formula; symmetry; measured; method; K_0 [GPa]
TiNiSi-type MnNiGe; -; -; r²SCAN; 119
rhombohedral Ta12Al; R-3m; -; r²SCAN; 194
L21 ScNi2Al; -; -; r2SCAN+rVV10; 148
triclinic Y8TcSi7O28; P1; -; r²SCAN; 138
tetragonal Pa; I4/mmm; bulk modulus 118 GPa (Pa-I, body-centered tetragonal, 298 K, isothermal, Birch-Murnaghan fit, high-pressure X-ray diffraction); r²SCAN; 100
thortveitite-type Mg2As2O7; C2/m; -; r2SCAN+rVV10; 120
monoclinic Cs3Te2S; C2/m; -; r2SCAN+rVV10; 8
Ti3Pd4Zn4; Immm; -; r²SCAN; 150